Computed values

Task: estimate the r2SCAN+rVV10 result for the (101) surface of BaCdSb2 [I4/mmm] (ending in half a plane of Sb over Sb and Cd).
Answer: surface energy γ 0.7 J/m^2

Q: What does r2SCAN+rVV10 with HSE06 band edges give for Ba on the Zr site (Ba_{Zr}) in perovskite BaZrS3 [Pnma, #62] (remark: further charges may be stable)?
A: The trap level E_t − E_v (0/2−) is 1.35 eV and the trap depth E_c − E_t (0/2−) is 0.46 eV.